Calculations on calcium cyanamide [Pnma] with r2SCAN shifted to the HSE06 gap yield a threshold energy for direct absorption of 1 per micrometer of 5.82 eV, a computed blueshift of the absorption onset from the bandgap of 0.43 eV, a threshold energy for direct absorption of 10 per micrometer of 6.14 eV, an α_direct at λ = 589 nm of 0.00 per μm and an ideal solar conversion efficiency of a 0.5 micron thick PV cell without phonon-assisted absorption of 0.0 %.
With r2SCAN, we obtain for Ga3PtY2 [Cm] a reflectance dip wavelength of 450 nm and a minimum reflectance of the dip of 44 %.
With r2SCAN, we obtain for TaNbCo2 [P21/m] a mean atomic volume of 14.3 Å3/atom.
Calculations on C16H18ClNO [P-1] with r2SCAN+rVV10 yield a carbon 2p occupation number per atom of 2.8, an occupied C 2p band centre relative to the VBM of -5.36 eV, a hydrogen 1s occupation number per atom of 0.7, an occupied H 1s band centre relative to the VBM of -5.65 eV, an oxygen 2p occupation number per atom of 4.6 and an occupied O 2p band centre relative to the VBM of -4.48 eV.
Calculations on Al3InPt4Sr2 [P-4m2] with r2SCAN yield a principal EFG component V_zz at the Sr site of 2.40 ×10²¹ V/m², a strontium electric field gradient (EFG) asymmetry parameter of 0.21, a magnitude of e²qQ/h at the Sr site of 17.7 MHz, a max. NQR freq. (Sr) of 2.94 MHz, a principal EFG component V_zz at the In site of 1.37 ×10²¹ V/m² and an indium electric field gradient (EFG) asymmetry parameter of 0.00.
With r2SCAN, we obtain for SrNi2P4 [I4/mmm] a mean imaginary part of the interband dielectric function from 800 to 2500 nm of 13.
Calculations on BaBiSe3 [C2/m] with r2SCAN+rVV10 shifted to the HSE06 gap yield a zero-frequency electronic refractive index of 3.20, an optical dielectric constant of 10.3, an index of refraction at 589 nm of 3.40, a double refraction at long wavelengths of 0.627, a 589 nm birefringence of 0.357 and a threshold energy for direct absorption of 1 per micrometer of 1.46 eV.
Calculations on Ca2LuO6Ru [P2_1/c] with r2SCAN yield a magnetization M of 0.00 Bohr magnetons per atom.
Calculations on NdO3V [P-1] with r2SCAN+U yield an elastic constant C44 of 97.7 GPa, an elastic constant C55 of 85.3 GPa, an elastic constant C66 of 105 GPa, an elastic constant C14 of 3.0 GPa, an elastic constant C15 of -11.2 GPa and an elastic constant C16 of -4.6 GPa.
With r2SCAN, we obtain for BaSrO2 [R-3m] a first-order pressure coefficient of the electronic gap of -21.9 meV/GPa, a computed slope of E_g versus the natural logarithm of volume of 1.82 eV, a computed direct band gap deformation potential ∂E_g,dir/∂ln V of 1.82 eV and a bulk modulus of elasticity of 83.4 GPa.
Calculations on Ba3InSi [C2/m] with r2SCAN yield a J_s of 0.009 T and an electron spin polarisation at ε_F of -6 %.
With r2SCAN+SOC, we obtain for BiCaCl6In [P-31c] a spin-orbit-induced spin splitting in the valence band of 0.00 meV, a coefficient α of the SOC-induced valence-band spin splitting of 0.00 eV Å, a spin splitting Δ_CB of 0.00 meV and a k-linear conduction-band spin-splitting coefficient of 0.00 eV Å.